| formula | space group | case | theory | remark | energy of formation [eV/atom] |
|---|---|---|---|---|---|
| RbNaCdSe2 | Cccm | - | vdW-DF-cx | - | -1.1 |
| monoclinic TaPtS2Se2 | Cm, monoclinic | - | rev-vdW-DF2 | doubtful: it includes the strain energy of another functional's geometry | -0.6 |
| monoclinic CaTi2WO8 | C2/m, monoclinic | - | optB86b-vdW | doubtful: it includes the strain energy of another functional's geometry | -3.0 |
| rhombohedral ordered Zr0.25Ti0.75Te2 | R-3m, rhombohedral | freestanding sheet, layer count 1 | DFT (LDA) | - | -0.7 |